1. ScAl (Pm-3m), Sb on Sc's site, rich limits set by the pure elements or spontaneous vacancies, ignoring other compounds: optB86b-vdW on r²SCAN geometries (remark: not checked against measurements; may not be converged with the cell's size) solution energy (Sc-rich, Sb from bulk Sb) 1.82 eV, solution energy (Al-rich, Sb from bulk Sb) 0.86 eV
2. m-hafnium oxide, nearest-neighbor Sn<sub>Hf</sub>–Sc<sub>Hf</sub> pair, charge 0, spin 1/2, about C1 symmetry, nucleus: O with 2 Hf at 2.14 to 2.23 Å and 1 Sc at 2.19 Å, with the most spin: DD-PBE0 on HSE06 geometries isotropic ¹⁷O hyperfine coupling a -42.0 MHz, axial ¹⁷O hyperfine coupling b (A∥ = a + 2b) -120 MHz, quadrupole coupling eQVzz/h of ¹⁷O -14.1 MHz, net spin on the atom (in its Voronoi cell) 0.807 electrons
3. interstitial N atom beneath the ScSi(010) surface with Sc termination, axes c < a < b, the most weakly bound atom of an adsorbed layer of 10.3 N atoms/nm² (6 per cell), with the others left on the surface, most stable site up to 2.15 Å deep: rev-vdW-DF2 height of N above the clean surface's top atoms -0.99 Å, distance from N to the nearest Si 1.76 Å, distance from N to the nearest Sc 2.14 Å, distance from N to the nearest other N of the layer 2.66 Å, Bader charge of N -2.06 e
4. bilayer of a-SiO<sub>2</sub> on top of a-InGaZnO<sub>4</sub>, added N atom (bonded to 1 O at 1.47 Å, 1 Si at 1.78 Å, 1 Zn at 1.91 Å and 1 In at 2.28 Å; 0.3 Å into the amorphous InGaZnO4 from the interface) at an O vacancy with added N (charge +1; 0.3 Å into the amorphous InGaZnO4 from the interface) in a stack: HSE06 ΔSCF (remark: atoms' shifts narrowly missed their lab check; one small model of the interface; includes a wider rearrangement of the stack) core-level N 1s binding energy (from the valence band maximum of amorphous InGaZnO4, calibrated to one measured line) 396.58 eV